DFT results

crystal & symmetry & system & method & remark & base-10 logarithm of the number of vacancies per host atom needed to bind half of the sulfur atoms at 100 °C & base-10 logarithm of the number of vacancies per host atom needed to bind half of the sulfur atoms at 400 °C & base-10 logarithm of the number of vacancies per host atom needed to bind half of the sulfur atoms at 800 °C \\
\hline
AuAl$_{2}$ & Fm-3m & S trapped at a vacancy of Al & PBEsol on rescaled r2SCAN geometries & not checked against measurements; the lowest interstitial has a host atom off its site, which may take a high barrier to reach; in the undisturbed crystal it would dissolve less, bind to vacancies more strongly and perhaps move faster & -28.1 & -15.6 & -9.8 \\
RhAl & Pm-3m & S trapped at a vacancy of Al & PBEsol on rescaled r2SCAN geometries & not checked against measurements; the small cell strains the interstitial, raising its energy & -51.8 & -29.1 & -18.5 \\
Mo$_{2}$C & Pbcn & S trapped at a vacancy of C & PBEsol on rescaled r2SCAN geometries & not checked against measurements; the lowest interstitial has a host atom off its site, which may take a high barrier to reach; in the undisturbed crystal it would dissolve less, bind to vacancies more strongly and perhaps move faster & -27.5 & -15.2 & -9.4 \\